Calculated properties

[r²SCAN+rVV10] AuCuBa₂Sb₂ (P6̄m2, hexagonal): L* value = 75, a* (CIELAB colour) = -2, CIE 1976 b* coordinate = 13, C* = 13
[r²SCAN+U] Ta₈Cr₃O₂₄ (Imm2, orthorhombic): formation energy = -2.9 eV/atom
[r²SCAN+rVV10] C₂₄H₁₈Cl₄Mn₂N₁₂ (P1̄, triclinic): hydrostatic pressure coefficient of the energy gap = -74.3 meV/GPa, calculated dE_g/d ln V = 1.05 eV, calculated slope of the minimum direct gap vs. ln(V/V0) = 0.96 eV, logarithmic derivative of the magnetic moment with respect to volume = 0.00, incompressibility K = 14.2 GPa
[DFT-r2SCAN] Mn₃V₁₃ (Amm2, orthorhombic): net magnetic moment μ = 0.0 μB/atom
[DFT-r2SCAN] ZnAuNb (P4/nmm, tetragonal): compression modulus = 150 GPa
[DFT-r2SCAN] YMg5Ir2 (Immm): Re(ε) at 633 nm = -7.7, imaginary part of the dielectric constant at a wavelength of 633 nm = 17
[DFT-r2SCAN] Al₂Cu₂Co₂TiHf (P4̄m2, tetragonal): net magnetic moment μ = 0.0 μB/atom
[r²SCAN shifted to the HSE06 gap] ScTm₂Li₃Se₆ (C2/m, monoclinic) (remark: 4f levels left out): calculated E_onset − Eg = 0.88 eV, energy at which direct absorption first reaches 10 per micrometre = 3.34 eV, direct absorption coefficient at 589 nm = 0.00 per μm, photovoltaic efficiency limit of a 0.5 μm film from direct optical transitions = 2.1 %
[DFT-r2SCAN] AlAsO4 (I41md): formation energy = -2.2 eV/atom; vs experimental value: AlAsO4 (P3121): formation enthalpy = -1431.1 kJ/mol (298.15 K)
[DFT-r2SCAN] Ti₄Hf₂Ge₃C₃ (C2/c, monoclinic): total DOS at the Fermi energy calculated with SOC = 0.40 per eV per atom
[r²SCAN shifted to the HSE06 gap] CdNpO4 (Cmmm): refractive index extrapolated to infinite wavelength = 2.15, electronic part of the relative permittivity (εel) = 4.63, refractive index n (λ = 589 nm) = 2.22, birefringence Δn at long wavelengths = 0.301, optical anisotropy Δn (589 nm) = 0.343, Abbe value = 22
[DFT-r2SCAN] SrYAgSn (F-43m), 119Sn Mössbauer spectrum: Sn isomer shift relative to CaSnO₃ or SnO₂ = 1.94 mm/s, Sn quadrupole splitting = 0.00 mm/s
[r²SCAN+U] MoMgCsF₆ (Imma, orthorhombic): energy above the convex hull = 0.0 meV per atom, density = 4.11 g/cm^3
[DFT-r2SCAN] InHf₂ (I4/mmm, tetragonal): Drude plasma energy ħΩ_p = 4.65 eV, √⟨v_F²⟩ = 4.51 ×10⁵ m/s, product of resistivity and mean free path = 11.4 ×10⁻¹⁶ Ω m², min. plasma freq. = 3.88 eV, largest principal plasma frequency = 5.00 eV, ρλ along the most favorable axis = 9.82 ×10⁻¹⁶ Ω m²
[DFT-r2SCAN] Y(CH₃ON)₂(HCO₂)₃ (C2, monoclinic): mean Bader basin volume V_Bader of N = 16.9 Å3, mean Bader basin volume V_Bader of H = 4.7 Å3, mean Bader basin volume V_Bader of Y = 12.2 Å3, mean Bader basin volume V_Bader of C = 6.3 Å3, mean Bader basin volume V_Bader of O = 15.7 Å3
[DFT-r2SCAN] Ga₂Rh₃Co (P4/mmm, tetragonal): net magnetic moment μ = 0.5 μB/atom
[DFT-r2SCAN] Ag₃Mg₉La (C2/m, monoclinic): distance between nearest silver atoms = 2.80 Å, nearest-neighbour bond length d(Mg–Ag) = 2.80 Å, nearest-neighbour bond length d(La–Mg) = 3.51 Å
[DFT-r2SCAN] MgCo6Ga6 (Immm): Co 3d orbital occupancy per atom = 7.8, band center ε_3d − EF of occupied Co states = -2.72 eV, Ga 4s orbital occupancy per atom = 1.2, band center ε_4s − EF of occupied Ga states = -6.87 eV, Ga 4p orbital occupancy per atom = 2.5, band center ε_4p − EF of occupied Ga states = -4.02 eV
[DFT-r2SCAN] In₂Ir₄CaGe₄ (I4̄2m, tetragonal): formation energy = -0.5 eV/atom
[DFT-r2SCAN] NbZnO₃F (C2/m, monoclinic): hole effective mass at 4 degrees from the crystallographic c direction = 1.8 m0, effective hole mass along a direction tilted 4° from the normal to the b–c plane = 12 m0, b-axis hole effective mass = 35 m0
[DFT-r2SCAN] YGdO₂Te (I4mm, tetragonal): nearest-neighbour bond length d(Y–O) = 2.24 Å, nearest-neighbour bond length d(Gd–O) = 2.27 Å, nearest-neighbour bond length d(Gd–Te) = 3.45 Å
[DFT-r2SCAN] AuNaRb₂F₆ (I4/m, tetragonal): electric field gradient Vzz at Rb = 2.64 ×10²¹ V/m², electric field gradient asymmetry η at the rubidium nucleus = 0.00, unsigned quadrupole coupling constant (QCC) of Rb = 8.54 MHz, highest Rb NQR frequency = 4.27 MHz, electric field gradient Vzz at Na = -1.86 ×10²¹ V/m², electric field gradient asymmetry η at the sodium nucleus = 0.00
[r²SCAN+rVV10] Sr₃GeN (Pm3̄m, cubic): D(EF) = 0.78 per eV per atom
[DFT-r2SCAN] Al₃AuY (Pnma, orthorhombic): absorptive part ε2 of the interband dielectric function averaged from 800 to 2500 nm = 35
[r²SCAN shifted to the HSE06 gap] LiCaP3O9 (P-1): energy at which direct absorption first reaches 1 per micrometre = 8.41 eV, calculated E_onset − Eg = 0.68 eV, energy at which direct absorption first reaches 10 per micrometre = 9.34 eV, direct absorption coefficient at 589 nm = 0.00 per μm, photovoltaic efficiency limit of a 0.5 μm film from direct optical transitions = 0.0 %
[DFT-r2SCAN] Al₁₀Mn₂La (Cmcm, orthorhombic): net magnetic moment μ = 0.0 μB/atom
[DFT-r2SCAN] Pt₂SrGe (Pnma, orthorhombic): reflectance at a wavelength of 450 nm = 49 %, reflectance at a wavelength of 550 nm = 49 %, reflectance at a wavelength of 633 nm = 46 %, reflectance at a wavelength of 650 nm = 46 %
[DFT-r2SCAN] GaAu₈Cu₂ (C2/m, monoclinic): D(EF) = 0.27 per eV per atom
[DFT-r2SCAN] NbZr₂B₆ (P6/mmm, hexagonal): ρλ product along the least favorable axis = 14.4 ×10⁻¹⁶ Ω m²
[r²SCAN+rVV10] RuKRbCl₆ (P312, trigonal): mean Bader basin volume V_Bader of Rb = 29.1 Å3, mean Bader basin volume V_Bader of K = 21.2 Å3, mean Bader basin volume V_Bader of Ru = 12.5 Å3, mean Bader basin volume V_Bader of Cl = 33.0 Å3
[r²SCAN+rVV10 shifted to the HSE06 gap] RbRe2O2F9 (P2/c): index of refraction at 589 nm along a principal axis tilted 8° from a = 1.65, index of refraction along b at a wavelength of 589 nm = 1.67, refractive index at 589 nm for light polarized nearly perpendicular to the ab plane = 1.78
[DFT-r2SCAN] Rh₄Ca₂GeP₃ (P4̄m2, tetragonal): reflectance at a wavelength of 450 nm = 42 %, reflectance at a wavelength of 550 nm = 52 %, reflectance at a wavelength of 633 nm = 57 %, reflectance at a wavelength of 650 nm = 57 %